a collision-limit estimate on ωB97M-V//PBE0-D3(BJ) gives the gas-phase reaction VBr4 → VBr3 + Br (remark: not checked against measurements; unsure, as CCSD(T) disagrees; the program warned about an electronic state) an upper-bound log10 k(p→∞) at 200 °C, with k in s⁻¹ of -4.8, an upper-bound log10 k(p→∞) at 300 °C, with k in s⁻¹ of -1.0 and an upper-bound log10 k(p→∞) at 400 °C, with k in s⁻¹ of 1.8.
ωB97M-V//ωB97X-D3(BJ) gives gaseous OsOF3 (name: trifluorooxoosmium) an Os(5d) character of the hole left by vertical ionisation of 64 %, an Os(6s) character of the hole left by vertical ionisation of 18 %, a F(2p) character of the hole left by vertical ionisation of 9 %, an O(2p) character of the hole left by vertical ionisation of 8 % and a root-mean-square radius of the orbital emptied on vertical ionisation of 1.3 Å.